DFT results

With derived from HSE06, and from the study of doping limits (r2SCAN+rVV10, against HSE06's band edges), we obtain for CdZn4Te4S (space group Imm2) a span between the two doping limits of 2.39 eV.

Calculations on Ba₆Pt₂Zn (space group P-31m) with r2SCAN yield a density of 5.04 g/cm³, an energy above competing phases of 36 meV/atom, a cohesive energy of 3.29 eV/atom and a states at Fermi level of 0.47 per eV per atom.

With r2SCAN, we obtain for HfTa5C6 (space group C2/m) a formation energy of -0.77 eV per atom.

With r2SCAN, we obtain for Ge₂LaTa₂ (space group I4/mmm) a density of 10.36 g/cm³, an energy above competing phases of 21 meV/atom, a cohesive energy of 6.12 eV/atom and a states at Fermi level of 0.32 per eV per atom.

With r2SCAN, we obtain for Hf₃InRu₄ (space group R-3m) a density of 13.14 g/cm³, an energy above competing phases of 2 meV/atom, a cohesive energy of 6.55 eV/atom and a states at Fermi level of 0.46 per eV per atom.

Calculations on AlCr₂O₆ (space group P321) with r2SCAN yield a magnetic moment of 0.33 μB per atom.

With r2SCAN+rVV10, we obtain for the (01-12) surface of In4SnS8 (space group R3m) a surface energy of 0.36 J/m².

With r2SCAN, we obtain for CdPt₂ (space group I4₁/amd) a formation energy of -0.30 eV per atom.

With PBEsol, we obtain for Mo₃RbS₃ (space group P6₃/m) a volume of 21.9 Å³ per atom.

Calculations on AuY₂ (space group Pnma) with r2SCAN yield a magnetic moment of 0.00 μB per atom.

Calculations on Fe₅Na₃O₉ (space group C2/c) with r2SCAN+rVV10 yield a largest atomic moment of 3.81 μB, a magnetisation of 0.00 T and a lead of parallel spins over the best other order of -374 meV per magnetic atom.

Calculations on the BiFe (11-22) surface (space group P6₃/mmc) with r2SCAN yield a work function of 4.17 eV.

With r2SCAN, we obtain for alpha-samarium molybdate a bulk modulus of 76 GPa.

With r2SCAN, we obtain for a neutral missing Sn atom in LiSnTe₂ (space group C2/c) a change of the net moment by a vacancy of 0.00 μB.

With r2SCAN, we obtain for HfRu₁₅ (space group P-6m2) (NSP calculation) a formation energy of -0.05 eV per atom.

Calculations on the (10-17) surface of Sc2SiTe (space group R-3m) with r2SCAN+rVV10 yield a work function of 4.57 eV.

Calculations on Ni₃Si₄Zr₂ (space group Cmce) with r2SCAN yield an elongation of the equilibrium shape of 1.04, a flatness of the equilibrium shape of 1.06, a share of the equilibrium shape on its main form of face of 29.4 %, a mean surface energy of the equilibrium shape of 1.95 J/m², a formation energy of a 5 nm particle of -0.601 eV per atom and a sphericity of the equilibrium shape of 0.96.

With r2SCAN, we obtain for Dy3Pt7Ge4 (space group C2/m) a formation energy of -1.02 eV per atom.

Calculations on Fe₄Zn (space group I4/m) with r2SCAN yield a magnetic moment of 2.13 μB per atom.

With HSE06, we obtain for Bi₄Ge₅IrO₁₈ (space group Pm) a theoretical band gap of 2.43 eV.

Calculations on Mg₇O₁₆V₈Zn (space group P-1) with HSE06 yield a theoretical band gap of 2.83 eV.

Calculations on Ga₂PdZr (space group Pnma) with r2SCAN yield a theoretical band gap of 0.00 eV.

Calculations on the Hf₅RbTe₈ (20-1) surface (space group C2/m) with r2SCAN (remark: on (20−1), O next to Hf, H to Hf and Te) yield a barrier to splitting adsorbed H2O in r2SCAN of 1.03 eV, a barrier to splitting gaseous H2O in r2SCAN of 0.31 eV and a transition-state energy for splitting H2O in r2SCAN of 0.306 eV.

With r2SCAN+U, we obtain for the (0001) surface of SrMgFe2Ti2(PO4)6 (space group R3) (remark: perhaps lowered by a distortion) a surface energy of 0.81 J/m².